crystal & symmetry & theory & remark & result \\
\hline
monoclinic Cs$_{2}$CePr$_{2}$Se$_{6}$ (cesium cerium praseodymium selenide) & C2/m & HSE06 hybrid DFT & 4f levels left out & calculated minimum vertical gap between the valence and conduction bands 2.14 eV \\
Cd2PCl & I-42d & r2SCAN+rVV10 & - & calculated minimum vertical gap between the valence and conduction bands 1.50 eV \\
Ca3NpO6 & R-3 & HSE06 hybrid DFT & - & calculated minimum vertical gap between the valence and conduction bands 4.40 eV \\
triclinic K$_{7}$Cu$_{3}$O$_{8}$ (potassium copper oxide) & P$\bar{1}$ & HSE06 hybrid DFT & - & calculated minimum vertical gap between the valence and conduction bands 2.65 eV; calculated SOC-corrected band gap 2.62 eV \\